Calculated properties

an O vacancy holding one H in amorphous InGaZnO4 of low density (5.24 g/cm³), charge -1, with H bonded to Ga at 1.55 Å, and 2.72 Å from the nearest O by r2SCAN meta-GGA (remark: a learned potential made the glass; this method's wavenumbers just missed their lab check) => highest harmonic wavenumber of H 1965 cm-1, Bader charge of H -0.41 e